{"formula": "amorphous In-Ga oxide (In:Ga = 1:1)", "case": "H atom (neighbours In at 1.80 Å (which has 4 O), Ga at 1.92 Å (4 O); nearest O at 2.51 and 2.69 Å; H at 2.05 Å) at an O vacancy holding two H (charge 0; as two H on metals; the missing O was bonded to 2 In and 2 Ga; nearest metals Ga at 2.2 Å, Ga at 2.2 Å, In at 2.3 Å, In at 2.8 Å and In at 3.4 Å)", "xc": "r2SCAN", "remark": "such values missed their lab check, which had only other elements; a learned potential made the glass", "quadrupole coupling C_Q of ²H [MHz]": 0.061, "field-gradient asymmetry η": 0.15}
{"formula": "GaN", "case": "Fe_{Ga}–Liᵢ center, most stable configuration of each charge state", "xc": "HSE06", "remark": "not checked against measurements", "transition level above valence band (+1/0) [eV]": 1.99, "pressure coefficient of the transition level's height above the valence band (+1/0) [meV/GPa]": 8, "pressure coefficient of the transition level's depth below the conduction band (+1/0) [meV/GPa]": 30}
{"formula": "reaction Ir(C2H4)2(acac)* + O* → Ir(CH3C(O)CC(CH3)O)(C2H4)2* + OH* on Ir(211) precovered with 7.7 O per nm²", "case": "1.82 nm² cell, acac: acetylacetonate", "xc": "harmonic transition-state theory on r2SCAN+rVV10//rev-vdW-DF2", "remark": "the same calculation in rev-vdW-DF2 missed its lab check on clean surfaces' barriers; the barrier may be too high, as the path starts above the reactants' lowest state; may be too fast, as any rise to the separated fragments isn't counted", "log10 of the forward rate constant in s⁻¹ (200 °C, per site at unit coverages)": -10.5, "log10 of the forward rate constant in s⁻¹ (300 °C, per site at unit coverages)": -6.5, "log10 of the forward rate constant in s⁻¹ (400 °C, per site at unit coverages)": -3.7}
{"formula": "amorphous mixed oxide of indium, gallium and zinc in the atomic proportions 5:1:3", "case": "O atom (bonded to 2 In and 2 Zn; 2.84 Å from the defect) at interstitial H (charge -1; as H on metal; nearest metals Zn at 1.7 Å, In at 1.9 Å, Zn at 2.6 Å, In at 3.2 Å and In at 3.3 Å)", "xc": "r2SCAN", "remark": "not checked against measurements; a learned potential made the glass; usually not the lowest form at this charge; includes a lasting rearrangement of the glass; without the cell's charged background, about 0.2 eV higher per unit of positive charge; with the core hole its sign may differ", "initial-state O 1s binding-energy shift (relative to its element's mean in the defect-free film) [eV]": -0.42, "initial-state O 1s binding-energy shift (relative to the same atom without the defect) [eV]": -0.16}
{"formula": "cubic In₂O₃", "case": "Mn_{In} defect, 6-fold O-coordinated In site, mean distance 2.19 Å, total magnetic moment 3 μB for q = +1 and 4 μB for q = 0, metastable configuration for q = +1", "xc": "DD-r2SCAN", "remark": "the host also self-traps holes; such values missed their lab check", "vertical emission energy if radiative (hole capture at charge 0) [eV]": 0.62, "vertical photoionization energy (hole release from charge +1) [eV]": 3.26}
{"formula": "reaction Ru(CH2CHCHCH2)(PhEt)* + O* → Ru(CH2CHCHCH2)* + cyclo[C(CH2CH3)CH(O)CHCHCHCH]* on Ru(10-11)", "case": "PhEt: ethylbenzene", "xc": "harmonic transition-state theory on rev-vdW-DF2", "remark": "this method missed its lab check on barriers; an adsorbate's ring lies on the surface, and has nearly left its metal; a lower path, on which other bonds change too, may exist; further bonds break past the saddle", "log10 of the forward rate constant in s⁻¹ (200 °C, per site at unit coverages)": -25.0, "log10 of the forward rate constant in s⁻¹ (300 °C, per site at unit coverages)": -18.1, "log10 of the forward rate constant in s⁻¹ (400 °C, per site at unit coverages)": -13.2}
{"formula": "a-Ga-Zn-O (cation ratio Ga:Zn = 5:1)", "case": "O atom (bonded to 2 Ga and 1 Zn; 2.86 Å from the defect) at an O vacancy with two H 2.7 and 4.2 Å away (charge +2; as one H on metal and a hydroxyl; the missing O was bonded to 3 Ga; the metals nearest to the vacant site are Ga at 2.0 Å, Ga at 2.1 Å, Ga at 2.4 Å, Ga at 2.8 Å and Ga at 3.4 Å)", "xc": "HSE06 on r2SCAN geometries", "remark": "such values missed their lab check; a learned potential made the glass", "quadrupole coupling C_Q of ¹⁷O [MHz]": 6.25}
{"formula": "substitutional S on the O site near the interface of amorphous Al₂O₃ on monolayer MoS₂", "case": "distance to interface 1 = 3.6 Å, in a-Al₂O₃, Al coordination number 3", "xc": "HSE06+D3(BJ)", "remark": "one site in one model; a metastable level; includes a wider rearrangement of the stack; not converged with the cell's size; this method missed its lab check; includes rebonding", "mass-weighted displacement ΔQ between the charge states (+2/+1) [amu^½ Å]": 6.2}
{"formula": "the product complex of the gas-phase ligand exchange Hf(CH3O)4 + SiH2Cl2 → Hf(CH3O)3Cl + SiH2ClOCH3", "case": "singlet", "xc": "ωB97M-V//ωB97X-D3(BJ)", "remark": "not checked against measurements", "enthalpy at 298 K relative to the separated reactants [kJ/mol]": -132.6}
{"formula": "hydroxylated wurtzite ZnO(0001), with 5.6 bridging OH per nm²", "case": "surface O atom (bonded to 2 H and Zn; donating 2 H bonds to O; 0.6 Å above the adsorbate-free surface's top heavy atom) beside reacted HCOOH (split into OH (on Zn) and CHO (on O and Zn)), coverage 0.92 per nm²", "xc": "r2SCAN ΔSCF on r2SCAN+rVV10 geometries", "remark": "the slab has an unscreened polarization field; the slab's own field lowers the top's lines by roughly 0.2 eV against the substrate's; other products may be lower", "core-level O 1s binding energy (from the vacuum level of the adsorbate-free surface, calibrated to one measured line) [eV]": 536.27, "core-level O 1s binding-energy shift (relative to the substrate's own line) [eV]": 3.00, "initial-state part of the O 1s shift (relative to the substrate's own line) [eV]": 1.16}
{"formula": "a single Zr adatom on Ti(0001)", "xc": "transition-state theory on RPBE with PBEsol's prefactor", "remark": "the same calculation in r2SCAN+rVV10 missed its lab check on barriers", "rate per path of hopping in the easiest direction (25 °C) [s⁻¹]": 2.6e+10}
{"formula": "amorphous In-Zn oxide (In:Zn = 1:3)", "case": "H on metal at an O vacancy holding one H (charge -1; with two electrons trapped on metals)", "xc": "LAK on r2SCAN geometries", "remark": "such values missed their lab check, which had only other elements; a learned potential made the glass; most sites may ionize in a larger cell; some sites aren't minima in HSE06; some sites include a lasting rearrangement of the glass; most sites are probably less stable than at charge +1", "size of the quadrupole coupling C_Q of ²H (mean over 27 sites) [MHz]": 0.065, "size of the quadrupole coupling C_Q of ²H (lowest of 27 sites) [MHz]": 0.032, "size of the quadrupole coupling C_Q of ²H (highest of 27 sites) [MHz]": 0.095, "scatter (1σ) of the size of the quadrupole coupling C_Q of ²H (over 27 sites) [MHz]": 0.014, "size of the quadrupole coupling C_Q of ²H (mean over the 7 sites where it's bonded to 1 In and 1 Zn) [MHz]": 0.067, "size of the quadrupole coupling C_Q of ²H (mean over the 15 sites where it's bonded to 2 Zn) [MHz]": 0.062}